Q: What does PBEsol give for KMgAs (P4/nmm) (remark: without LO-TO splitting)?
A: The top zone-centre optical mode is 296 cm⁻¹.

Q: What does vdW-DF-C09 give for ordered Mg<sub>0.5</sub>Zn<sub>0.5</sub>Se (R-3m)?
A: The theoretical bandgap is 0.54 eV.

Task: estimate the GFN1-xTB (tight binding) result for PbGeSi<sub>4</sub>N<sub>8</sub> (Pm).
Answer: conduction-band effective mass 1.55 mₑ

Q: What does r2SCAN+rVV10 give for MoCrS<sub>4</sub> (P-6m2) (biaxially strained by +2.4% in the (0001) plane)?
A: The mean atomic volume is 17.8 A^3/atom.